DFT results

Calculations on intermetallic TiWAl2 (Pmmm) (shear strain of +4.5% between the [001] and [010] directions) with EAM (force field) yield a strain energy of 3.757 meV per atom and a τ_shear of 1.533 GPa. Calculations on Mg2ZnO3 (magnesium zinc oxide) (P-3m1) (+2% (0001) biaxial strain) with PBE+D3(BJ) yield a strain energy of 8.275 meV per atom and a mean biaxial stress (tension positive) of 6.845 GPa. Calculations on Ta5V2C6Si (R3m) (+3% (0001) biaxial strain) with r²SCAN (remark: doubtful) yield a strain energy of 32.11 meV per atom. Calculations on SnSi3CGe3 (Cm) (+0.5% (100) biaxial strain) with PET-OMat-S (machine-learned potential) yield a strain energy of 0.591 meV per atom and a mean biaxial stress (tension positive) of 0.928 GPa.